When monoclinic Ti8Be6Pb2Sr7O31 (space group P2) is calculated with r2SCAN, the K0 is 154 GPa.
We ran r2SCAN on triclinic Bi4Sr2BaKO12 (space group P1) and found that its K0 is 116 GPa.
We ran r2SCAN+rVV10 on GaSbS (space group Pbam) and found that its K0 is 23 GPa.
When rhombohedral B2AsP (space group R3m) is calculated with r2SCAN+rVV10, the K0 is 157 GPa.
When monoclinic CuLa3O6 (space group P2/m) is calculated with r2SCAN+U+rVV10, the K0 is 134 GPa.
We ran r2SCAN on tetragonal Nd3CaTe4 (space group I4/mmm) and found that its K0 is 57 GPa.
When rhombohedral Co2CuAgO4 (space group R-3m) is calculated with r2SCAN+U, the K0 is 194 GPa.
When orthorhombic NpCdO4 (space group Cmmm) is calculated with r2SCAN+U, the K0 is 134 GPa.
We ran r2SCAN+rVV10 on trigonal Sn2Sb (space group P-3m1) and found that its K0 is 55 GPa.
We ran r2SCAN on Cs6ZnTl6Ge6 (space group R-3) and found that its K0 is 9 GPa.
When sinoite (disilicon dinitride oxide) is calculated with r2SCAN+rVV10, the K0 is 126 GPa.
When LiNbB4 (space group P6/mmm) is calculated with r2SCAN, the K0 is 152 GPa.
When fluorite-type Ga2Pt (space group Fm-3m) is calculated with r2SCAN, the K0 is 135 GPa.
We ran r2SCAN on orthorhombic Ru3NbTa2 (space group Pmma) and found that its K0 is 262 GPa.
When trigonal SrC3H (space group P-3m1) is calculated with r2SCAN, the K0 is 110 GPa.
We ran r2SCAN on tetragonal CoYC (space group P4/mmm) and found that its K0 is 135 GPa.